First-principles data

We ran optB88-vdW on CoAl4As4Se [R3m] and found that its computed energy band gap is 0.00 eV. We ran DD-r²SCANH on KCN [Pmmn] and found that its computed energy band gap is 10.18 eV. We ran HISS on ordered SnSe0.75Te0.25 [R-3m, rhombohedral] (+1.5% biaxial strain parallel to (0001)) and found that its computed energy band gap is 0.00 eV. We ran RS-DDH on BiSbP2S2 [P1] and found that its computed energy band gap is 1.14 eV. We ran r²SCAN+D3(BJ) on boron monoselenide (BSe) [R-3m, rhombohedral] (at the lattice parameters of BS) and found that its computed energy band gap is 2.20 eV. We ran HSE12 on Hf3TeSe8 [R-3m, rhombohedral] and found that its computed energy band gap is 1.75 eV. When strontium calcium tin oxide (SrCaSn2O6) [Imm2, orthorhombic] is calculated with HSE06, the computed energy band gap is 3.76 eV. When MgZn3SSe3 [Pmm2] is calculated with WC, the computed energy band gap is 1.51 eV. We ran HSE06 on LaThN2I [P21/m, monoclinic] (under an applied pressure of 2 GPa) and found that its computed energy band gap is 2.92 eV. When CaIrGa3 [I4mm] is calculated with r²SCAN+SOC, the computed energy band gap is 0.00 eV. We ran r²SCAN+rVV10 on manganese disulfide (MnS2) [Pa-3, cubic] and found that its computed energy band gap is 0.00 eV. We ran HISS on Li2Ta2SeS3 [P3m1] (-1.5% uniaxial strain along [1-100]) and found that its computed energy band gap is 1.19 eV.